Crystal & Symmetry & Case & Theory & Electrons' conductivity mass on HSE06's bands [mₑ] \\
\hline
rubidium cadmium chloride & Pnma, orthorhombic & carriers: electrons & a thermal average over PBEsol's bands (fitted to HSE06's) & 0.359 \\